[DFT (LDA)] trigonal S₃SeTa₂Te₄W₂ (space group P3m1, no. 156) (remark: doubtful: it includes the strain energy of another functional's geometry): mixing enthalpy with respect to P3m1 W₂Ta₂S₃Se₅ and P3m1 W₂Ta₂S₃Te₅ = 8.773 meV/atom
[DFT (LDA)] W2Ta2S3TeSe4 (space group P3m1) (remark: doubtful: it includes the strain energy of another functional's geometry): mixing enthalpy with respect to P3m1 W₂Ta₂S₃Se₅ and P3m1 W₂Ta₂S₃Te₅ = 8.918 meV/atom